Computed values

We ran DFT-PBEsol on Fe$_3$Ta$_2$Zr (space group P4/mmm, no. 123) and found that its volume per atom is 14.4 Å³ per atom.